DFT results

compound; symmetry; method; remark; bulk elastic modulus [GPa]
RuNi3Si4; Pm; PET-OMat-S (machine-learned potential); -; 179
spinel MgV2O4; Fd-3m; GGA-PBEsol; not the ground state; 174
Ba2TiPbO6; P4/mmm; SevenNet-l3i5 (machine-learned potential); -; 120
FeNiSn2; P6/mmm; PET-OMat-S (machine-learned potential); -; 97